Calculated properties

| Compound | Symmetry | Case | Method | Remark | EA [eV] |
|---|---|---|---|---|---|
| YScO3 | R-3 | (10-11) surface, 13.6 Å film | DFT (PBEsol) | - | 1.47 |
| MgLuAlO4(11-20) slab | No. 160 | 5.0 Å thick | hybrid DFT (HSE06) | - | 1.71 |
| HgZn2Te3(11-20) slab | No. 156 | 4.4 Å thick | DFT (PBEsol) | - | 3.37 |
| CdZn2S3 | R3m | (11-20) surface, 5.8 Å film | BLYP | - | 3.12 |
| Sb2SSeTe | - | nanosheet | DFT (LDA) | doubtful | 5.03 |
| La2TaN3O(100) slab | No. 71 | 4.0 Å thick | r²SCAN+rVV10 | - | 1.36 |
| Sn3S4Se2 | - | nanosheet | hybrid DFT (HSE06) | doubtful | 4.87 |
| BaAl2Te4(101) slab | No. 125 | 13.1 Å thick | N12 | - | 3.20 |